Calculated properties

Within r2SCAN+U (on a learned potential's structures, which DFT didn't relax again where its forces were small, with any size correction from that potential's own relaxations), BaMoO3 (P4/mmm, #123) (ion: H, by: interstitial, directions: 3) (remark: here with no correction for the supercell's size) is found to have an Em (H_i, 3D) of 0.56 eV.
Gd2Ti2O7 (Fd-3m) (ion: H, by: interstitial, directions: 3) was studied in r2SCAN (on a learned potential's structures, which DFT didn't relax again where its forces were small, with any size correction from that potential's own relaxations), where its Em (H_i, 3D) equals 0.44 eV.
Within r2SCAN (on a learned potential's structures, which DFT didn't relax again where its forces were small, with any size correction from that potential's own relaxations), PrVO4 (I41/amd) (ion: H, by: interstitial, directions: 3) is found to have an Em (H_i, 3D) of 0.52 eV.
Within r2SCAN (on a learned potential's structures, which DFT didn't relax again where its forces were small, with any size correction from that potential's own relaxations), SrLa2O4 (Fd-3m, #227) is found to have an Em (H_i, 3D) of 0.63 eV.
Ge3Ta4O16 (I-43m, #217) (ion: H, by: interstitial, directions: 3) was studied in r2SCAN (on a learned potential's structures, which DFT didn't relax again where its forces were small, with any size correction from that potential's own relaxations), where its Em (H_i, 3D) equals 0.51 eV.
Ba3ZnO4 (R-3c, #167) was studied in r2SCAN (on a learned potential's structures, which DFT didn't relax again where its forces were small, with any size correction from that potential's own relaxations), where its Em (H_i, 3D) equals 0.75 eV.
Ac4Al3CrO12 (P4/mmm, #123) was studied in r2SCAN (on a learned potential's structures, which DFT didn't relax again where its forces were small, with any size correction from that potential's own relaxations), where its Em (H_i, 3D) equals 0.28 eV.
Within r2SCAN (on a learned potential's structures, which DFT didn't relax again where its forces were small, with any size correction from that potential's own relaxations), Ta4Si3O16 (I-43m) (ion: H, by: interstitial, directions: 3) is found to have an Em (H_i, 3D) of 0.45 eV.
Within r2SCAN (on a learned potential's structures, which DFT didn't relax again where its forces were small, with any size correction from that potential's own relaxations), Ba2FeTiO6 (I4/mmm, #139) (ion: H, by: interstitial, directions: 3) (remark: here with no correction for the supercell's size) is found to have an Em (H_i, 3D) of 0.52 eV.
Within r2SCAN (on a learned potential's structures, which DFT didn't relax again where its forces were small, with any size correction from that potential's own relaxations), PrAcAl2O6 (Fm-3m, #225) (ion: H, by: interstitial, directions: 3) is found to have an Em (H_i, 3D) of 0.3 eV.
Within r2SCAN (on a learned potential's structures, which DFT didn't relax again where its forces were small, with any size correction from that potential's own relaxations), scheelite-type BaWO4 (ion: H, by: interstitial, directions: 3) is found to have an Em (H_i, 3D) of 0.41 eV.
neodymium iron garnet (Nd3Fe5O12) (ion: H, by: interstitial, directions: 3) was studied in r2SCAN+U (on a learned potential's structures, which DFT didn't relax again where its forces were small, with any size correction from that potential's own relaxations), where its Em (H_i, 3D) equals 0.49 eV.